{"compound": "CsSbO3", "space_group": "Pm-3m", "method": "DFT-r2SCAN", "Voigt–Reuss–Hill shear modulus [GPa]": 103.8, "VRH Young's modulus [GPa]": 247.0, "single-crystal elastic constant C11 [GPa]": 257.6, "single-crystal elastic constant C12 [GPa]": 70.42, "single-crystal elastic constant C44 [GPa]": 111.1, "ν_VRH": 0.190}
{"compound": "O1 Pb1", "space_group": "P4/nmm, tetragonal", "system": "2D slab, 2 layers", "method": "DFT (LDA)", "cleaving energy [J/m^2]": 0.33}
{"compound": "As2 S3", "space_group": "P-1, triclinic", "system": "2D slab, 1 layer", "method": "PET-MAD-S 1.6+D3(BJ) (machine-learned potential)", "formation energy [eV atom⁻¹]": -0.15}
{"compound": "(010)-oriented Bi1 Sb3 Se1 Te5 surface", "space_group": "Cm, monoclinic", "system": "6.4 Å film", "method": "HSE06+D3(BJ)-ATM", "WF [eV]": 4.69}
{"compound": "Cu1 Rb1 S3 Th1", "space_group": "Cmcm, orthorhombic", "system": "neutral hydrogen interstitial (H_i), 36-atom cell", "method": "DFT-PBEsol", "net spin magnetisation per cell [Bohr magnetons]": 1, "largest on-site spin moment [Bohr magnetons]": 0.328}
{"compound": "(0001)-oriented Ag1 Li2 P1 surface", "space_group": "P63/mmc, hexagonal", "system": "19.0 Å film", "method": "DFT-PBEsol", "DOS near EF (about ±0.2 eV) [states/eV per atom]": 0.075}
{"compound": "ordered Sn0.5Ge0.5", "space_group": "P63mc, hexagonal", "method": "DFT (LDA)", "remark": "doubtful", "DOS near EF (about ±0.2 eV) [states/eV per atom]": 0.048}
{"compound": "(001)-oriented Pb3 S1 Se2 surface", "space_group": "Immm, orthorhombic", "system": "13.0 Å film", "method": "DFT-PBE", "electron affinity χ [eV]": 3.73}
{"compound": "(010)-oriented C1 Hf2 N2 V1 surface", "space_group": "Imm2, orthorhombic", "system": "8.9 Å film", "method": "DFT-PBEsol", "remark": "not the ground state; doubtful", "DOS near EF (about ±0.2 eV) [states/eV per atom]": 0.361}
{"compound": "(001)-oriented orthorhombic PtSi surface", "space_group": "Pnma, orthorhombic", "system": "8.9 Å film", "method": "DFT-PBEsol", "WF [eV]": 4.85, "experiment": "PtSi (Pnma): work function = 5.4 eV (300 K)"}
{"compound": "Pb3S2Se", "space_group": "Imm2", "system": "(100) surface, 4.3 Å film", "method": "DFT-PBE", "average nearest-neighbor distance ⟨dNN⟩ [Å]": 2.786, "vertical distance between the film's topmost and bottommost nuclei [Å]": 2.326, "minimum interatomic distance [Å]": 2.752}
{"compound": "Cu4SbAs", "space_group": "P4mm", "system": "neutral Cu-on-As antisite, 24-atom cell", "method": "DFT-PBE", "average nearest-neighbor outward relaxation at the defect site [Å]": -0.022, "maximum atomic displacement in the host lattice [Å]": 0.144}
{"compound": "ordered K0.25Na0.75", "space_group": "Fm-3m, cubic", "method": "DFT-PBE", "remark": "doubtful", "alloy formation energy referenced to the Im-3m phases of potassium and sodium [meV atom⁻¹]": 8.035}
{"compound": "Bi2RuFeO6", "space_group": "R3", "system": "Si substituting for Bi (site 2 of 2), 1 in 6", "method": "DFT-PBE", "remark": "not the ground state; doubtful", "DOS near EF (about ±0.4 eV) [states/eV per atom]": 0.607, "spin polarisation in the vicinity of the Fermi level [%]": -1.88, "net spin magnetisation per cell [Bohr magnetons]": 11.07, "largest on-site spin moment [Bohr magnetons]": 3.437}
{"compound": "ordered MoS1.5Se0.5", "space_group": "P3m1, trigonal", "system": "arsenic on the sulfur site (AsS) (site 3 of 3), 1 in 12", "method": "PET-OMat-S+D3(BJ) (machine-learned potential)", "ΔE_sub [eV]": 1.59}
{"compound": "MgInAlO4", "space_group": "R3m", "system": "(11-20) surface, 5.0 Å film", "method": "DFT-PBE", "electron affinity χ [eV]": 3.96}
{"compound": "In3Ga2P3As2", "space_group": "R3m", "system": "(11-20) surface, 8.2 Å film", "method": "HSEsol", "calculated lowest direct bandgap [eV]": 1.908}
{"compound": "Li2 Pt1 Sb1", "space_group": "F-43m, cubic", "method": "DFT-r2SCAN", "DOS near EF (about ±0.2 eV) [states/eV per atom]": 0.291, "average electron speed at the Fermi level [10⁵ m/s]": 8.603}
{"compound": "Ti2InC", "space_group": "P63/mmc", "method": "DFT-PBE", "DOS near EF (about ±0.4 eV) [states/eV per atom]": 0.382}
{"compound": "(100)-oriented As3 Ga2 In1 surface", "space_group": "Imm2, orthorhombic", "system": "8.1 Å film", "method": "rSCAN", "remark": "doubtful: it includes the strain energy of another functional's geometry", "specific surface energy [J/m^2]": 0.62}
{"compound": "Ru1 Si3 W2 Zr3", "system": "(010)-cut slab, about 12 Å thick ({10-10} on the underlying hexagonal axes)", "method": "PBEsol+SOC", "DOS near EF (about ±0.2 eV) [states/eV per atom]": 0.758}
{"compound": "half-Heusler ScAuSn", "method": "DFT-PBEsol", "cell length a [Å]": 6.420, "mass density [g/cm³]": 9.052, "average nearest-neighbor distance ⟨dNN⟩ [Å]": 2.780, "minimum interatomic distance [Å]": 2.780, "experiment": "a = 6.422 Å (MgAgAs type, X-ray powder diffraction)"}
{"compound": "(111)-oriented fluorite-type PtAl2 surface", "space_group": "Fm-3m, cubic", "system": "13.6 Å film", "method": "DFT-r2SCAN", "DOS near EF (about ±0.2 eV) [states/eV per atom]": 0.430}
{"compound": "ordered BaHf0.75Zr0.25S3", "space_group": "P-1, triclinic", "method": "DFT-r2SCAN", "average nearest-neighbor distance around Hf (CN = 6) [Å]": 2.525}